Formula; Space group; Case; Functional; Remark; Result; measured
KGdRu2S6; P4/mmm; -; PET-OMat-S (machine-learned potential); without LO-TO splitting; top optical phonon 596 cm⁻¹; -
LuSbO4; P21212; -; PBE; -; computed smallest direct gap 1.489 eV; -
TaVS5; Pm; at p = 5 GPa; PET-OMat-S (machine-learned potential); -; volume 19.4 Å³ per atom; -
rutile RuO2; -; +0.5% [001] uniaxial strain; PBEsol; -; "lattice constant a 4.458 Å; lattice constant c 3.107 Å; density 7.157 g/cm³; mean distance to the nearest neighbour 1.932 Å; shortest distance from O to its first shell of neighbours 1.932 Å; longest distance from O to its first shell of neighbours 1.975 Å"; unstrained RuO2 (tetragonal, P42/mnm): a = 4.491, c = 3.106 Å, density = 7.05 g/cm³ (298 K)